Computed values

compound & symmetry & system & functional & remark & result \\
\hline
Co$_4$Fe & C2/m & - & PET-OMat-S (machine-learned potential) & - & bulk modulus K 173 GPa \\
TiTaCN & R3m & neutral Ti vacancy, 28-atom cell & r2SCAN meta-GGA & - & DOS within ~0.4 eV of E$_F$ 0.245 states/eV per atom \\
HfS$_3$SeSn & - & atomically thin sheet & WC & doubtful: it includes the strain energy of another functional's geometry & enthalpy of mixing from the two-dimensional end members Sn$_2$S$_3$Se and Hf$_2$S$_3$Se of the same structure type 60.42 meV/atom \\
N$_2$NbZr & P$\bar{6}$m2 & (11$\bar{2}$0) face, 6.1 Å thick & PET-OMat-S (machine-learned potential) & - & surface energy γ 2.1 J/m2 \\
trigonal tellurium & P3$_1$21 & (0001) face, 7.9 Å thick & r2SCAN meta-GGA & - & surface energy γ 0.6 J/m2 \\
CoFeNiPt & P4/mmm & - & DFT (PBE) & - & a 3.768 Å; c lattice constant 7.020 Å \\
ditantalum silicide & Ibam & niobium-for-tantalum substitution, -1% equibiaxial strain parallel to (100), Nb doping level 25% & DFT-LDA & - & a 6.032 Å; unit-cell parameter b 6.164 Å; c lattice constant 4.959 Å; doped-site bond distance d$_{avg}$, averaged over the 15 nearest neighbours 2.975 Å; ΔV/V (per-atom volumes) 0.172 % \\
gamma-copper(I) chloride & - & (110) face, 9.4 Å thick & r²SCAN+D3(BJ) & - & CBM depth below vacuum 4.0 eV \\
wurtzite aluminum phosphide & - & (10$\bar{1}$0) face, 10.0 Å thick & DFT (PBEsol) & - & CBM depth below vacuum 4.0 eV \\
β-MnO2 & P42/mnm & V substituting for Mn, 1 in 8 & DFT (PBEsol) & - & DOS within ~0.4 eV of E$_F$ 0.234 states/eV per atom; spin polarization near E$_F$ 18.29 %; total spin magnetic moment of the cell 3.307 Bohr magnetons; largest atomic spin magnetic moment 2.204 Bohr magnetons \\
TaSiC2 & P63mc & neutral Si-on-Ta antisite, 32-atom cell, from the pure elements & DFT (PBE) & - & formation energy E$_f$ 0.0 eV \\
AsGaIn$_2$Sb$_2$ & Pmn2$_1$ & phosphorus-for-arsenic substitution, 1 of 4 replaced & DFT (PBEsol) & - & energy of substitution 0.0 eV \\